## an O vacancy with added N near the interface of amorphous Al2O3 on amorphous InGaZnO4, 5.1 Å into the amorphous Al2O3 from interface 2
TASK results
remark: one site in one model; shallow levels aren't counted; the defect moves or rebonds away from this site; a nearby site is lower; a lower state of another sort isn't counted; includes a wider rearrangement of the stack; a more oxidized form may be more stable
stable charge with the Fermi level at the VBM of amorphous InGaZnO4: 5 e

## S-decorated O vacancy near the interface of amorphous SiO2 on amorphous InGaZnO4, z = 3.3 Å into amorphous InGaZnO4, with z = 0 at interface 1
HSE06 results
remark: one site in one model; shallow levels aren't counted; the passivant doesn't stay bonded at the defect; includes a wider rearrangement of the stack; a more oxidized form may be more stable
stable charge with the Fermi level at the VBM of amorphous InGaZnO4: 6 e
stable charge with the Fermi level at the CBM of amorphous InGaZnO4: 0.00 e